First-principles data

Task: estimate the DFT-HSE06 result for Mg on Hf's site next to a vacancy of O in monoclinic HfO2 (P21/c) (charge -1, spin 1/2, on the O site with 3 Hf at a mean 2.08 Å, about C1 symmetry, nucleus: Hf with 6 O at 2.04 to 2.23 Å, 3.39 Å from the atom with the most spin) (remark: hardly checked against measurements for such a metal; the orbital term is left out, and may be large; the isotropic part lacks core polarization).
Answer: principal ¹⁷⁷Hf hyperfine value (smallest in size) 109 MHz, principal ¹⁷⁷Hf hyperfine value (middle in size) 115 MHz and principal ¹⁷⁷Hf hyperfine value (largest in size) 144 MHz